According to GGA-PBEsol, a two-dimensional (2D) nanosheet of YBiTa2O4S4 (remark: doubtful) has an electron affinity χ of 3.26 eV.

At the GGA-PBEsol level, indium metal (R-3m) (remark: doubtful) shows a DOS near EF (about ±0.4 eV) of 0.464 states/eV per atom.